First-principles data

Crystal & Symmetry & System & Method & Result \\
\hline
Ag$_2$AlGaO$_4$ & P$\bar{3}$m1, No. 164 & - & HSE06 & calculated band gap 2.45 eV \\
GdO$_4$Ta & P2/c, No. 13 & (010) slab & r2SCAN & surface energy 0.81 J/m² \\
CdInSbTe & R3m, No. 160 & - & HSE06 & calculated least direct gap 0.81 eV \\
Ba$_4$Nb$_2$O$_9$ & P6$_3$/m, No. 176 & - & HSE06 & calculated band gap 5.22 eV \\
BiIn$_2$S$_4$ & Imma, No. 74 & - & r²SCAN+rVV10 & plasma frequency along a 2.74 eV; plasma frequency along b 3.61 eV; plasma frequency along c 3.09 eV; highest plasma frequency of any direction 3.61 eV \\
N$_2$SSc$_3$ & P6$_3$/mmc, No. 194 & - & r2SCAN & resistivity at 300 K of a square wire 8 nm wide in r2SCAN, with any correction for spin-orbit coupling 22.7 μΩ cm; Drude lifetime of the electrons at 300 K in r2SCAN, with any correction for spin-orbit coupling 22.9 fs; phonon-limited resistivity at 77 K by Ziman's formula in r2SCAN, with any correction for spin-orbit coupling 0.67 μΩ cm; plasma energy in r2SCAN, with any correction for spin-orbit coupling 3.49 eV; rise of the phonon-limited resistivity with temperature at 300 K in r2SCAN, with any correction for spin-orbit coupling 0.481 % per K; ratio of the highest to the lowest resistivity by direction in r2SCAN, with any correction for spin-orbit coupling 33.28 \\
LaAsP4 & P21/m & - & HSE06 & calculated band gap 0.64 eV \\
CuHg$_2$Se$_3$ & Imm2, No. 44 & - & r2SCAN & shear modulus 14 GPa; Young's modulus 39 GPa \\